{"formula": "orthorhombic Cs₂CdBr₃Cl", "sg": "Immm, no. 71", "xc": "r2SCAN+rVV10", "average atomic basin volume of cesium from Bader analysis [Å³]": 39.0, "average atomic basin volume of cadmium from Bader analysis [Å³]": 16.2, "average atomic basin volume of bromine from Bader analysis [Å³]": 40.5, "average atomic basin volume of chlorine from Bader analysis [Å³]": 30.1}
{"formula": "In2ZrBr4Cl2", "sg": "C2/m", "xc": "r2SCAN+rVV10", "average atomic basin volume of indium from Bader analysis [Å³]": 30.3, "average atomic basin volume of zirconium from Bader analysis [Å³]": 12.2, "average atomic basin volume of bromine from Bader analysis [Å³]": 34.4, "average atomic basin volume of chlorine from Bader analysis [Å³]": 29.9}
{"formula": "monoclinic Ta₅Nb₂W₅", "sg": "C2/m, no. 12", "xc": "DFT (r2SCAN)", "average atomic basin volume of tantalum from Bader analysis [Å³]": 15.8, "average atomic basin volume of niobium from Bader analysis [Å³]": 14.9, "average atomic basin volume of tungsten from Bader analysis [Å³]": 18.9}
{"formula": "monoclinic K₃AlO₃", "sg": "C2/m, no. 12", "xc": "DFT (r2SCAN)", "average atomic basin volume of potassium from Bader analysis [Å³]": 19.5, "average atomic basin volume of aluminum from Bader analysis [Å³]": 3.7, "average atomic basin volume of oxygen from Bader analysis [Å³]": 19.3}
{"formula": "orthorhombic Ba₂MnS₃F₂", "sg": "Pnma, no. 62", "xc": "DFT (r2SCAN)", "average atomic basin volume of barium from Bader analysis [Å³]": 24.4, "average atomic basin volume of manganese from Bader analysis [Å³]": 11.2, "average atomic basin volume of sulfur from Bader analysis [Å³]": 30.6, "average atomic basin volume of fluorine from Bader analysis [Å³]": 14.9}
{"formula": "tetragonal GeV₄Se₈", "sg": "I4̄m2, no. 119", "xc": "DFT (r2SCAN)", "average atomic basin volume of germanium from Bader analysis [Å³]": 17.7, "average atomic basin volume of vanadium from Bader analysis [Å³]": 10.6, "average atomic basin volume of selenium from Bader analysis [Å³]": 27.5}
{"formula": "rhombohedral CsK₂In₃F₁₂", "sg": "R3̄m, no. 166", "xc": "DFT (r2SCAN)", "average atomic basin volume of cesium from Bader analysis [Å³]": 32.4, "average atomic basin volume of potassium from Bader analysis [Å³]": 22.4, "average atomic basin volume of indium from Bader analysis [Å³]": 11.2, "average atomic basin volume of fluorine from Bader analysis [Å³]": 17.4}
{"formula": "orthorhombic TbB₃O₆", "sg": "Pbcn, no. 60", "xc": "DFT (r2SCAN)", "average atomic basin volume of terbium from Bader analysis [Å³]": 13.7, "average atomic basin volume of boron from Bader analysis [Å³]": 1.3, "average atomic basin volume of oxygen from Bader analysis [Å³]": 13.3}
{"formula": "Sc4Ag3Ga", "sg": "P4/mmm", "xc": "DFT (r2SCAN)", "average atomic basin volume of scandium from Bader analysis [Å³]": 12.1, "average atomic basin volume of silver from Bader analysis [Å³]": 27.4, "average atomic basin volume of gallium from Bader analysis [Å³]": 26.2}
{"formula": "orthorhombic BaCo₁₀As₆", "sg": "Pnma, no. 62", "xc": "DFT (r2SCAN)", "average atomic basin volume of barium from Bader analysis [Å³]": 24.6, "average atomic basin volume of cobalt from Bader analysis [Å³]": 11.6, "average atomic basin volume of arsenic from Bader analysis [Å³]": 18.1}
{"formula": "monoclinic C₁₁H₁₃NO", "sg": "P2₁, no. 4", "xc": "r2SCAN+rVV10", "average atomic basin volume of carbon from Bader analysis [Å³]": 9.7, "average atomic basin volume of hydrogen from Bader analysis [Å³]": 6.6, "average atomic basin volume of oxygen from Bader analysis [Å³]": 17.8, "average atomic basin volume of nitrogen from Bader analysis [Å³]": 10.6}
{"formula": "orthorhombic Sr₄RhCu₃", "sg": "Pmm2, no. 25", "xc": "DFT (r2SCAN)", "average atomic basin volume of strontium from Bader analysis [Å³]": 22.9, "average atomic basin volume of rhodium from Bader analysis [Å³]": 35.5, "average atomic basin volume of copper from Bader analysis [Å³]": 31.0}
{"formula": "hexagonal RhIrZn₄Ge₂", "sg": "P6̄m2, no. 187", "xc": "DFT (r2SCAN)", "average atomic basin volume of rhodium from Bader analysis [Å³]": 18.1, "average atomic basin volume of iridium from Bader analysis [Å³]": 20.8, "average atomic basin volume of zinc from Bader analysis [Å³]": 13.0, "average atomic basin volume of germanium from Bader analysis [Å³]": 15.7}
{"formula": "orthorhombic WPd₆Cu₅", "sg": "Cmmm, no. 65", "xc": "DFT (r2SCAN)", "average atomic basin volume of tungsten from Bader analysis [Å³]": 13.5, "average atomic basin volume of palladium from Bader analysis [Å³]": 15.5, "average atomic basin volume of copper from Bader analysis [Å³]": 11.2}
{"formula": "tetragonal YPdZnGa₂", "sg": "I4̄m2, no. 119", "xc": "DFT (r2SCAN)", "average atomic basin volume of yttrium from Bader analysis [Å³]": 16.4, "average atomic basin volume of palladium from Bader analysis [Å³]": 21.4, "average atomic basin volume of zinc from Bader analysis [Å³]": 15.7, "average atomic basin volume of gallium from Bader analysis [Å³]": 18.4}
{"formula": "tetragonal ZrPd₂", "sg": "I4/mmm, no. 139", "xc": "DFT (r2SCAN)", "average atomic basin volume of zirconium from Bader analysis [Å³]": 13.1, "average atomic basin volume of palladium from Bader analysis [Å³]": 19.2}
{"formula": "trigonal SrYbZn₂O₂S₂", "sg": "P3m1, no. 156", "xc": "DFT (r2SCAN)", "average atomic basin volume of strontium from Bader analysis [Å³]": 17.7, "average atomic basin volume of ytterbium from Bader analysis [Å³]": 15.9, "average atomic basin volume of zinc from Bader analysis [Å³]": 12.7, "average atomic basin volume of oxygen from Bader analysis [Å³]": 16.4, "average atomic basin volume of sulfur from Bader analysis [Å³]": 26.6}
{"formula": "trigonal LaCu(SO₄)₂", "sg": "P3̄m1, no. 164", "xc": "DFT (r2SCAN)", "average atomic basin volume of lanthanum from Bader analysis [Å³]": 18.1, "average atomic basin volume of copper from Bader analysis [Å³]": 12.9, "average atomic basin volume of sulfur from Bader analysis [Å³]": 3.5, "average atomic basin volume of oxygen from Bader analysis [Å³]": 14.9}
{"formula": "tetragonal MnFe₂Rh₉", "sg": "P4/mmm, no. 123", "xc": "DFT (r2SCAN)", "average atomic basin volume of manganese from Bader analysis [Å³]": 9.8, "average atomic basin volume of iron from Bader analysis [Å³]": 9.8, "average atomic basin volume of rhodium from Bader analysis [Å³]": 14.8}
{"formula": "orthorhombic Y₂Ni₃Ge₄", "sg": "Cmce, no. 64", "xc": "DFT (r2SCAN)", "average atomic basin volume of yttrium from Bader analysis [Å³]": 14.6, "average atomic basin volume of nickel from Bader analysis [Å³]": 13.9, "average atomic basin volume of germanium from Bader analysis [Å³]": 18.4}
{"formula": "triclinic AgMo₆Se₄S₄", "sg": "P1, no. 1", "xc": "DFT (r2SCAN)", "average atomic basin volume of silver from Bader analysis [Å³]": 20.6, "average atomic basin volume of molybdenum from Bader analysis [Å³]": 13.6, "average atomic basin volume of selenium from Bader analysis [Å³]": 26.3, "average atomic basin volume of sulfur from Bader analysis [Å³]": 22.5}
{"formula": "orthorhombic Ba₄PtAg₃", "sg": "Pmm2, no. 25", "xc": "DFT (r2SCAN)", "average atomic basin volume of barium from Bader analysis [Å³]": 32.0, "average atomic basin volume of platinum from Bader analysis [Å³]": 37.2, "average atomic basin volume of silver from Bader analysis [Å³]": 36.6}
{"formula": "monoclinic V₂Cr₈Fe", "sg": "C2/m, no. 12", "xc": "DFT (r2SCAN)", "average atomic basin volume of vanadium from Bader analysis [Å³]": 11.6, "average atomic basin volume of chromium from Bader analysis [Å³]": 13.0, "average atomic basin volume of iron from Bader analysis [Å³]": 14.2}
{"formula": "monoclinic BaNd₂Mo₄O₁₆", "sg": "C2/c, no. 15", "xc": "DFT (r2SCAN)", "average atomic basin volume of barium from Bader analysis [Å³]": 25.0, "average atomic basin volume of neodymium from Bader analysis [Å³]": 15.9, "average atomic basin volume of molybdenum from Bader analysis [Å³]": 9.9, "average atomic basin volume of oxygen from Bader analysis [Å³]": 14.8}